formula	case	functional	remark	²⁷Al principal hyperfine constant Aii (smallest in magnitude) [MHz]	²⁷Al principal hyperfine constant Aii (middle in magnitude) [MHz]	²⁷Al principal hyperfine constant Aii (largest in magnitude) [MHz]
aluminum nitride (AlN)	C_N–Li_Al complex, charge -2, spin 1/2, about C3v symmetry, nucleus: Al with 4 N at 1.87 to 1.90 Å, 4.25 Å from the atom with the most spin, mean of 6 alike	DFT-HSE06	the isotropic part lacks core polarization	0.50	0.93	1.86